First-principles data

compound	space group	functional	shear modulus μ [GPa]	Young's modulus of elasticity [GPa]
SrAg$_2$O$_2$	I4$_1$/amd, no. 141	r2SCAN meta-GGA	21	58
LuSF	P$\bar{3}$m1, no. 164	GGA-PBE	39	100
Ru$_3$ThB$_2$	P6/mmm, no. 191	r2SCAN meta-GGA	110	286
SnPbLi$_5$	R3m, no. 160	r2SCAN meta-GGA	23	55
FeMnVSi	F$\bar{4}$3m, no. 216	r2SCAN meta-GGA	174	431
BiNa$_3$S$_3$	R3c, no. 161	GGA-PBE	10.9	28
hexagonal RuScSi	-	GGA-PBE	95	237
Zr$_3$C$_2$N	P6$_3$/mmc, no. 194	r2SCAN meta-GGA	121	309
Cd$_3$TlCsTe$_4$	Ima2, no. 46	r2SCAN+rVV10	7.9	20.8
NiCN$_2$	R$\bar{3}$m, no. 166	r2SCAN+rVV10	45	122
LiHfCo2H6	Fm-3m	r2SCAN meta-GGA	65	171
CoTiB	Pnma, no. 62	r2SCAN meta-GGA	136	343
beta1-InMg$_3$	-	GGA-PBE	16	42
Ca3EuO4	P4/mmm	r2SCAN meta-GGA	77	188
ZrNiAl-type RuHfP	-	r2SCAN meta-GGA	100	263
α-AlCuCl$_4$	-	r2SCAN meta-GGA	8	20